We ran r2SCAN+rVV10 on monoclinic K₃AgAu₂Bi₂ (No. 12) and found that its bulk modulus is 16 GPa.
We ran r2SCAN+rVV10 on TlPbF3 (Pnma) and found that its bulk modulus is 31 GPa.
When orthorhombic SnGeF₈ (No. 65) is calculated with r2SCAN+rVV10, the bulk modulus is 62 GPa.
When trigonal rubidium fluorosilicate (No. 164) (nonmagnetic calculation) is calculated with DFT (r2SCAN), the bulk modulus is 31 GPa.
We ran DFT (r2SCAN) on CdSbO2F (P4/nmm) and found that its bulk modulus is 55 GPa.
When tetragonal Ta₂ReNi₂ (No. 139) is calculated with DFT (r2SCAN), the bulk modulus is 262 GPa.
We ran DFT-PBE on gersdorffite-P213 (nickel arsenic sulfide) and found that its bulk modulus is 111 GPa.
We ran DFT-PBE on ErPdSn (Pnma) and found that its bulk modulus is 96 GPa.
We ran DFT (r2SCAN) on monoclinic Cs₃BAs₂ (No. 15) and found that its bulk modulus is 15 GPa.
We ran r2SCAN+U on trigonal NaMnCrF₆ (No. 150) and found that its bulk modulus is 74 GPa.
We ran DFT (r2SCAN) on tetragonal Gd₂Pd₂Pb (No. 127) and found that its bulk modulus is 88 GPa.
We ran DFT-PBE on cubic DyMgCu₂ (No. 225) and found that its bulk modulus is 71 GPa.
When rhombohedral BaEuO₂ (No. 166) is calculated with DFT (r2SCAN), the bulk modulus is 88 GPa.
We ran DFT (r2SCAN) on LiZrAs2 (P4/nmm) and found that its bulk modulus is 85 GPa.
We ran DFT (r2SCAN) on tetragonal BaHg₂P₂ (No. 141) and found that its bulk modulus is 31 GPa.
We ran r2SCAN+rVV10 on rhombohedral Mg₈O₇(OH)₂ (No. 166) and found that its bulk modulus is 125 GPa.
We ran DFT-PBE on Ti2Ta3Ru5 (R-3m) and found that its bulk modulus is 238 GPa.
We ran DFT (r2SCAN) on cubic Nd₂ZnAl (No. 225) and found that its bulk modulus is 56 GPa.
When LaCoSi (P213) is calculated with DFT-PBE, the bulk modulus is 92 GPa.
When tetragonal LaGdAu (No. 107) is calculated with DFT (r2SCAN), the bulk modulus is 55 GPa.
When monoclinic Zr₅Bi₃ (No. 15) is calculated with DFT-PBE, the bulk modulus is 98 GPa.
When cubic ScZrF₆ (No. 225) is calculated with DFT-PBE, the bulk modulus is 85 GPa.
When tetragonal MgP₂N₄ (No. 82) is calculated with DFT (r2SCAN), the bulk modulus is 156 GPa.
Experimentally, AlB2 (P6/mmm) has a bulk modulus of 170 GPa. When hexagonal aluminum diboride (No. 191) is calculated with DFT-PBE, the bulk modulus is 184 GPa.